Q: What does r2SCAN meta-GGA give for the neutral point defect V_{Zr} in N6Zr5 (C2/m) (Wyckoff position 2a at (0, 0, 0), Zr-rich limit)?
A: The formation energy is 4.2 eV.

Q: What does r2SCAN with HSE06 band edges give for Li on Zn's site in CdZnS2 (P-4m2) (remark: further charges may be stable)?
A: The transition level above valence band (0/-1) is 0.23 eV and the transition level below conduction band (0/-1) is 2.31 eV.

Q: What does HSE06 hybrid DFT give for the point defect Mg_{Al} in Al4O15Sr6Y2 (C2) (Wyckoff 4c, x = 0.19, y = 0.05, z = 0.76)?
A: The transition level above valence band (+1/-1) is 1.07 eV and the transition level below conduction band (+1/-1) is 4.66 eV.

Q: What does r2SCAN meta-GGA give for the (101) surface plane of CaCoN (P4_2/mmc) (a half layer of Co termination above Ca)?
A: The outer atoms move out from slab middle (Co) is -0.41 Å.